Computed values

According to PBEsol on HSE06 geometries, the complex formed by arsenic replacing nitrogen and cadmium replacing gallium in hexagonal GaN (charge 0, spin 1/2, about Cs symmetry, nucleus: Ga with 4 N at 1.91 to 1.97 Å, 3.31 Å from the atom with the most spin) has a ⁶⁹Ga quadrupole coupling constant of -9.88 MHz and a spin-up minus spin-down electron count in the atom's Voronoi cell of 0.000 electrons.